DFT results

| Compound | Symmetry | Method | Remark | Result | experiment |
|---|---|---|---|---|---|
| Ho4B2O9 | #1 | DFT-PBE | 4f moments left out | magnetic moment per atom 0.00 μB per atom | - |
| NH4Se2Br3 | P-1 | r2SCAN+D4 | - | volume 20.6 Å^3/atom | - |
| NiCr2SiO6 | P-1 | r2SCAN+U | - | formation energy from the elements -2.29 eV atom⁻¹ | - |
| Pb2CdWO6 | #146 | DFT-r2SCAN | - | calculated band gap 3.01 eV | - |
| ScIO5 | #2 | DFT-r2SCAN | - | formation energy from the elements -1.48 eV atom⁻¹ | - |
| half-Heusler LuPtSb | #216 | r2SCAN+rVV10 | - | bulk elastic modulus 120 GPa | - |
| Li2BaPbF6 | #225 | DFT-HSE06 | - | magnetic moment per atom 0.00 μB per atom | - |
| BeInAlS4 | #62 | DFT-r2SCAN | - | density 3.56 g/cm³; decomposition energy (negative if stable) 17 meV atom⁻¹; atomization energy per atom 4.15 eV atom⁻¹ | - |
| NaVN2 | #122 | DFT-PBE | - | density 3.06 g/cm³; decomposition energy (negative if stable) -119 meV atom⁻¹; atomization energy per atom 4.98 eV atom⁻¹ | - |
| DyOsB2 | #62 | DFT-PBE | - | formation energy from the elements -0.57 eV atom⁻¹ | - |
| Cs2PtO2 | #71 | r2SCAN+rVV10 | - | magnetic moment per atom 0.00 μB per atom | - |
| Li2Mn(O2)3 | #148 | r2SCAN+U | - | density 3.14 g/cm³; decomposition energy (negative if stable) 278 meV atom⁻¹ | - |
| BaP2O3N2 | #31 | DFT-r2SCAN | - | bulk elastic modulus 60 GPa | - |
| K2Zn6O7 | #136 | DD-r2SCANH with spin-orbit coupling | - | DD-r2SCANH minimum direct gap minus fundamental gap 0.00 eV | - |
| LiLuSi2O6 | #15 | DFT-r2SCAN | - | formation energy from the elements -3.17 eV atom⁻¹ | - |
| ZrRhZn2 | #225 | DFT-r2SCAN | - | magnetic moment per atom 0.00 μB per atom | - |
| Sr2CeO4 | #55 | r2SCAN+U | - | density 5.50 g/cm³; decomposition energy (negative if stable) -36 meV atom⁻¹ | - |
| chalcopyrite LiInSe2 | - | DFT-r2SCAN | - | density 4.41 g/cm³; decomposition energy (negative if stable) -72 meV atom⁻¹; atomization energy per atom 3.31 eV atom⁻¹ | LiInSe2 (orthorhombic, Pna21): density = 4.47 g/cm³ |
| Ca7Fe2O10 | R-3m | the learned potential PET-OMATPES, at its own relaxed structure and not DFT's | - | MLIP-relaxed volume 13.39 Å^3/atom; formation energy from a machine learning potential at its own optimized geometries -2.775 eV atom⁻¹; MLIP energy above competing phases (MLIP-relaxed structures) 23 meV atom⁻¹ | - |
| TlGaTe2 | I4/mcm | DFT-r2SCAN | - | shear elastic modulus 14 GPa; E 36 GPa | - |
| LuY2Fe3Al3 | #166 | DFT-r2SCAN | - | magnetic moment per atom 0.00 μB per atom | - |
| Hf9Mo4Si | P63/mmc | DFT-r2SCAN | - | formation energy from the elements -0.23 eV atom⁻¹ | - |
| Cs2TiI6 | Fm-3m | DFT-HSE06 | - | calculated band gap 1.80 eV | band gap = 1.02 eV |
| OsS2 | #58 | DFT-PBE | - | bulk elastic modulus 167 GPa | - |